First-principles data

With r²SCAN, we obtain for lithium tantalum nitride (Li4TaN3) [Ibca] a hull distance of 0.0 meV per atom, a cohesive energy per atom of 4.63 eV per atom, a mass density of 5.00 g/cm^3 and a formation energy with SOC of -1.052 eV per atom. With HSE06+SOC, we obtain for electrons in Ag2CdSnTe4 [I-42m] a Seebeck coefficient S at T = 600 K and doping concentration 1e+18 cm⁻³ of -286 μV K⁻¹, a Seebeck coefficient S at T = 600 K and doping concentration 1e+19 cm⁻³ of -167 μV K⁻¹ and a Seebeck coefficient S at T = 600 K and doping concentration 1e+20 cm⁻³ of -104 μV K⁻¹.